Simulation summary

Mg5In2Ga2 (Cmce)
functional: r2SCAN
reflectivity (450 nm): 78 %
reflectivity (550 nm): 79 %
reflectivity (633 nm): 79 %
reflectivity (650 nm): 79 %

monoclinic Ag₇Au₂In₂ (#12)
functional: r2SCAN
reflectivity (450 nm): 72 %
reflectivity (550 nm): 82 %
reflectivity (633 nm): 85 %
reflectivity (650 nm): 86 %

tetragonal Co₇Fe (#123)
functional: r2SCAN
reflectivity (450 nm): 53 %
reflectivity (550 nm): 65 %
reflectivity (633 nm): 64 %
reflectivity (650 nm): 64 %

SrCu2Al (P63/mmc)
functional: r2SCAN
reflectivity (450 nm): 57 %
reflectivity (550 nm): 65 %
reflectivity (633 nm): 65 %
reflectivity (650 nm): 65 %